Calculated properties

crystal; system; functional; remark; binding energy (positive if bound) relative to interstitial F 4.7 Å into the amorphous Si4O5N2 (Fermi level at the VBM of Si) [eV]; binding energy (positive if bound) relative to interstitial F 4.7 Å into the amorphous Si4O5N2 (Fermi level at mid-gap of Si) [eV]; binding energy (positive if bound) relative to interstitial F 4.7 Å into the amorphous Si4O5N2 (Fermi level at the CBM of Si) [eV]
N dangling bond (back-bonded to two Si atoms) with added F near the Si4O5N2/Si(001) interface; a-Si4O5N2 side of interface 2, d = 3.7 Å; r²SCAN; "one site in one model; the site was built around H, so may be tight; a lower structure may be missing; not checked against measurements"; -0.98; -1.74; -2.50